Calculated properties

* GaEt3 adsorbed on bare β-Si3N4(0001), coverage 0.67 per nm², reacted: split into GaC2H5 (on N) and 2 × C2H5 (on Si), 2 Ga-C bonds opened: RPBE-D3//r2SCAN+rVV10 (remark: not checked against measurements; the surface is metastable, as it has a lower form; other products may be lower) reactive adsorption energy from the gas (negative if exothermic) -4.84 eV
* Te on the S sublattice in 2D Janus MoSSe (2H, free-standing monolayer): rev-vdW-DF2 most stable charge with Fermi level in mid gap 0.00 e
* non-crystalline SiOₓ of composition x = 1.5 (Si44O66 cell), reaction Si-Si + HCl → Si-Cl + H-Si of one molecule with one Si-Si bond, at one 2.38 Å bond picked for a low transition state, with the attacked Si bonded to 3 O and 1 Si, and the leaving Si to 2 O and 2 Si at angles of 108°, 108° and 115° to the bond: transition-state theory on r2SCAN+rVV10 (remark: not checked against measurements; the glass is a bond-switching model; other bonds change too; may be several orders of magnitude too high; the highest of 2 saddles; no tunnelling or back reaction) log10 of the rate constant in s⁻¹ (once the molecule is beside the bond, 25 °C) -6.4, log10 of the rate per bond in s⁻¹ (in equilibrium with the gas at 1 bar, 25 °C) -7.0
* monoclinic ZrO2 [P21/c], N on O's site next to Nb on Zr's site, charge -1, spin 1/2, on the O site with 4 Zr at a mean 2.21 Å, about C1 symmetry, nucleus: O with 3 Zr at 2.13 to 2.25 Å and 1 Nb at 2.28 Å, 2.28 Å from the atom with the most spin: r2SCAN on HSE06 geometries (remark: in a test radical the isotropic part was over 25% off the all-electron value) isotropic ¹⁷O hyperfine coupling a -3.79 MHz, axial ¹⁷O hyperfine coupling b (A∥ = a + 2b) -2.83 MHz
* TiSi2 [Fddd], randomly placed Pd atoms on Ti sites, 2.9 per 100 lattice sites, or 9% of the Ti sites: r2SCAN on PBEsol geometries density of states at the Fermi level 0.32 states/(eV atom)
* quartz (silica) [No. 154], nearest-neighbor C(O)–K(i) pair, net spin 2 μB at charge +1 and 1 μB at charge 0, in a metastable form at charge +1: HSE06 transition level above valence band (+1/0) 2.13 eV, transition level below conduction band (+1/0) 5.69 eV
* bulk diffusion of Sc in fcc Rh: RPBE (remark: the same calculation in r2SCAN missed its lab check) migration barrier of the pair of substitutional Sc and a vacancy on Rh sites 1.66 eV
* gas-phase dissociative electron attachment e⁻ + GeH3(OtBu) → GeH3 + OtBu⁻: CCSD(T)//ωB97X-D3(BJ) (remark: not checked against measurements) thermochemical threshold energy at 0 K 1.95 eV